Computed values

According to DFT (r2SCAN), Cd2 Hg1 Mg1 O4 (Cmmm) has a mean distance from Hg to its 6 nearest neighbours of 2.465 Å.